Within optB88-vdW//r²SCAN+rVV10, the reaction O-H* + Ru(EtCp)2 → O-Ru(EtCp)* + EtCpH (Ru(EtCp)2 = bis(ethylcyclopentadienyl)ruthenium) at a full inhibitor layer of (tert-butyl)(dimethylamino)dimethylsilane (bound by SiMe2(tBu)(NMe2) + H* → SiC6H15* + C2H7N; 2.1 per nm²) on amorphous SiO₂ surface with an OH density of 4.1 nm⁻² (lateral cell area: 1.45 nm²) (remark: not checked against measurements; one patch of a glass that a learned potential made; the slab has a lower form) is found to have an adsorbed-product state energy with respect to the isolated reactants of 1.13 eV.